{"formula": "tetragonal Hf2VSi2", "sg": "P4/mbm, #127", "case": "(210) face", "xc": "DFT-r2SCAN", "surface energy [J/m²]": 2.36}
{"formula": "cubic Sr2As7I", "sg": "P213, #198", "case": "(110) face", "xc": "DFT-r2SCAN", "surface energy [J/m²]": 0.27}